With LAK on r2SCAN geometries, we obtain for a Ga atom (bonded to 4 O; 2.48 Å from the defect) at an O vacancy holding two H (charge +2; as one H on metal and a hydroxyl; the missing O was bonded to 1 In, 1 Ga and 1 Zn; nearest metals Zn at 1.9 Å, Ga at 2.0 Å, In at 2.5 Å, Ga at 2.7 Å and Ga at 3.1 Å) in amorphous InGaZnO4 (remark: such values missed their lab check; a learned potential made the glass) a quadrupole coupling C_Q of ⁷¹Ga of 27.8 MHz.